Crystal  Symmetry  System  Method  Remark  Result
Wadsley–Roth WNb12O33  -  -1% biaxial strain in the (100) plane  RS-DDH  -  calculated E_g^dir 3.942 eV
Hg4Cu3  I4/mmm  -  DFT (LDA)  -  electronic density of states near the Fermi level (within about 0.2 eV) 0.283 states/eV per atom
Pb3CdSe2Te2  R-3m  on the lattice of Pb3ZnSe2Te2  DFT-HSE06  -  calculated E_g 0.88 eV
SnTiBa2O6  P4/mmm  +1.5% uniaxial strain along [001]  rigid-ion Morse (force field)  -  cell volume per atom 13.5 Å³ per atom
LaMg5Sr4  P4/mmm  -  MACE-MPA-0 (machine-learned potential)  -  cell volume per atom 35.3 Å³ per atom
Rb2MnF6  P63mc  spins alternating (0001) planes  DFT-HSE06  -  net magnetic moment μ 0.00 μB/atom
MoW2SiC4  P3m1  P3m1 order with 30% unlike pairs  DFT-PBEsol  -  cell volume per atom 11.9 Å³ per atom
CdPb3S4  P-43m  -  G0W0+BSE  -  median of the optical transition energies 4.673 eV
Co2ZrMg  Fm-3m  +4.5% biaxial strain in the (110) plane, other dimensions held  optB88-vdW  -  electronic density of states near the Fermi level (within about 0.2 eV) 0.515 states/eV per atom; mean Fermi speed 2.984 10⁵ m/s
BaLaFeTaO6  I-4  -2.4% uniaxial strain along [100]  DFT (LDA)  -  net magnetic moment μ 0.40 μB/atom
OsNa2Cl6  R-3  -1% biaxial strain in the (0001) plane  r2SCAN+rVV10  doubtful  a-axis lattice constant 6.606 Å; c 16.55 Å
Ca2AlBiO6  I4/m  -  SevenNet-0 (machine-learned potential)  -  cell volume per atom 12.2 Å³ per atom
TiHf4S5Se5  P3m1  -1% biaxial strain in the (0001) plane  vdW-DF2  doubtful: the gap is so narrow that the bands may be crossed or inverted  calculated E_g^dir 0.092 eV
InBa2SbO6  P4/mmm  -  DFT-r2SCAN  -  cell volume per atom 14.5 Å³ per atom
Al2In3Sb5  R3m  -  DFT-PBEsol  -  strong optical absorption onset E_onset at 10 μm⁻¹ 1.481 eV; reflectance at 589 nm 44.50 %; index of refraction at 589 nm 4.177; k (589 nm) 1.817; index of refraction at 193 nm 0.696; k (193 nm) 2.034
Hf4ZrSe10  -  sheet, +0.75% biaxial strain in its plane  DFT-PBEsol  -  VBM depth below vacuum 5.54 eV